rev-vdW-DF2 predicts that hexagonal manganese dibromide (MnBr₂) (P6₃mc, #186) has a highest spin moment of any atom of 4.404 μ_B. Experimentally, MnBr2 (trigonal, P-3m1) has an ordered moment of 5 μB (for Mn, 1.35 K).
DFT (r2SCAN) gives a neutral vacant Ga site (VGa) (site 1 of 6) in rhombohedral InGa₆P₅As₂ (R3m, #160) (42 atoms/cell) (remark: doubtful: the moment doesn't fit the electron count, so bands are partly filled on this k-mesh) a cell spin magnetic moment of 1.625 μ_B and a highest spin moment of any atom of 0.324 μ_B.